First-principles data

We ran SevenNet-l3i5 (machine-learned potential) on Mn$_{6}$AuGaC$_{2}$ (#123) and found that its average volume per atom is 12 Å^3/atom.